DFT results

niobium(IV) sulfide (space group I4<sub>1</sub>/amd), (001) facet, thickness t = 11.9 Å by r²SCAN (remark: doubtful: it includes the strain energy of another functional's geometry) => E<sub>surf</sub> 0.49 J/m^2
Al2PAs (space group R3m), (11-20) surface, 9.9 Å film by WC (remark: doubtful: it includes the strain energy of another functional's geometry) => E<sub>surf</sub> 0.88 J/m^2
titanium ruthenium silicide (TiRuSi) (space group Pnma), (001) facet, thickness t = 7.2 Å by GGA-PBE => E<sub>surf</sub> 2.41 J/m^2
rutile-type silicon(IV) oxide, (001) facet, thickness t = 6.7 Å by GGA-PBE => E<sub>surf</sub> 2.70 J/m^2 [measured: SiO2 (phase not stated): mean surface energy = 0.307 J/m² (silica)]
ilmenite lithium metaniobate, (0001) facet, thickness t = 9.4 Å by LDA (remark: doubtful: it includes the strain energy of another functional's geometry) => E<sub>surf</sub> 0.36 J/m^2
Pt<sub>2</sub>Al<sub>3</sub> intermetallic (space group P-3m1), (10-10) facet, thickness t = 7.3 Å by vdW-DF-cx (remark: doubtful: it includes the strain energy of another functional's geometry) => E<sub>surf</sub> 2.25 J/m^2
titanium molybdenum silicide (TiMoSi<sub>4</sub>) (space group F222), (110) facet, thickness t = 4.0 Å by SevenNet-l3i5 (machine-learned potential) => E<sub>surf</sub> 1.50 J/m^2
AlGaB<sub>2</sub>N<sub>4</sub> (space group P3m1), (11-20) facet, thickness t = 5.8 Å by PET-MAD-S 1.6 (machine-learned potential) => E<sub>surf</sub> 0.41 J/m^2
tungsten chromium silicide (WCrSi<sub>4</sub>) (space group C2/m), (100) facet, thickness t = 7.7 Å by SevenNet-l3i5 (machine-learned potential) => E<sub>surf</sub> 1.57 J/m^2
CuIn<sub>2</sub> intermetallic (space group C2/m), (010) facet, thickness t = 6.9 Å by GGA-PBEsol => E<sub>surf</sub> 0.61 J/m^2
ordered Mg<sub>0.5</sub>Zn<sub>0.5</sub>O (space group C2/m), (010) facet, thickness t = 6.0 Å by r2SCAN+D3(BJ) => E<sub>surf</sub> 2.28 J/m^2
GeSiO4 (space group Pmn21), (100) surface, 4.1 Å film by GGA-PBEsol (remark: doubtful: it includes the strain energy of another functional's geometry) => E<sub>surf</sub> 2.41 J/m^2
trirutile-type lithium hexafluorotitanate, (001) facet, thickness t = 4.5 Å by LDA => E<sub>surf</sub> 0.52 J/m^2
palladium diselenide (space group Pa-3), (001) facet, thickness t = 9.3 Å by SevenNet-l3i5 (machine-learned potential) => E<sub>surf</sub> 0.04 J/m^2
AlInPAs (space group R3m), (11-20) facet, thickness t = 6.1 Å by LDA (remark: doubtful: it includes the strain energy of another functional's geometry) => E<sub>surf</sub> 0.85 J/m^2
PtCu2 (space group I4/mmm), (001) surface, 4.9 Å film by LDA (remark: doubtful: it includes the strain energy of another functional's geometry) => E<sub>surf</sub> 2.11 J/m^2
Sn<sub>4</sub>C<sub>3</sub>Ge (space group R3m), (11-20) facet, thickness t = 7.5 Å by r²SCAN (remark: doubtful: it includes the strain energy of another functional's geometry) => E<sub>surf</sub> 1.06 J/m^2
TiSiO4 (space group C2/m), (100) surface, 13.3 Å film by GGA-PBE (remark: doubtful: it includes the strain energy of another functional's geometry) => E<sub>surf</sub> 0.81 J/m^2
hafnium titanium niobium nitride (HfTiNbN<sub>3</sub>) (space group I4mm), (110) facet, thickness t = 4.4 Å by RPBE (remark: doubtful: it includes the strain energy of another functional's geometry) => E<sub>surf</sub> 1.05 J/m^2
lithium chloride (space group P6<sub>3</sub>mc), (11-20) facet, thickness t = 5.9 Å by vdW-DF-cx => E<sub>surf</sub> 0.36 J/m^2
zinc-blende boron monoarsenide, (110) facet, thickness t = 10.1 Å by GGA-PBEsol => E<sub>surf</sub> 1.70 J/m^2
γ′-AlCu<sub>3</sub>, (100) facet, thickness t = 6.4 Å by EAM (force field) => E<sub>surf</sub> 1.43 J/m^2
B2 RhAl (space group Pm-3m), (110) surface, 8.5 Å film by PET-OMAD-S (machine-learned potential) => E<sub>surf</sub> 1.92 J/m^2
CoNi2Cu2 (space group I4/mmm), (110) surface, 6.9 Å film by GGA-PBEsol => E<sub>surf</sub> 2.31 J/m^2
In<sub>5</sub>P<sub>2</sub>AsSb<sub>2</sub> (space group Cm), (010) facet, thickness t = 8.7 Å by PBE+D3(BJ) (remark: doubtful: it includes the strain energy of another functional's geometry) => E<sub>surf</sub> 0.65 J/m^2
ordered W<sub>0.5</sub>Mo<sub>0.5</sub>Si<sub>2</sub> (space group Cmmm), (010) facet, thickness t = 15.7 Å by PET-OMat-S (machine-learned potential) => E<sub>surf</sub> 2.19 J/m^2
FePtNi2 (space group Pmmm), (110) surface, 6.3 Å film by PET-OMat-S (machine-learned potential) => E<sub>surf</sub> 1.80 J/m^2
lanthanum iridium nickel arsenide (LaIrNiAs<sub>2</sub>) (space group P4/nmm), (100) facet, thickness t = 6.5 Å by MACE-MPA-0 (machine-learned potential) => E<sub>surf</sub> 0.95 J/m^2
ordered InP<sub>0.5</sub>Sb<sub>0.5</sub> (space group R3m), (11-20) facet, thickness t = 4.4 Å by PW91 => E<sub>surf</sub> 0.34 J/m^2
FeCoNi (space group Imm2), (010) surface, 5.3 Å film by MEAM (force field) => E<sub>surf</sub> 2.23 J/m^2
lutetium cobalt manganese silicide (LuCoMnSi<sub>2</sub>) (space group I-4m2), (100) facet, thickness t = 5.8 Å by GGA-PBE => E<sub>surf</sub> 2.06 J/m^2
Cr<sub>2</sub>Nb<sub>2</sub>CN (space group P2<sub>1</sub>/m), (010) facet, thickness t = 9.1 Å by r²SCAN (remark: doubtful: it includes the strain energy of another functional's geometry) => E<sub>surf</sub> 3.28 J/m^2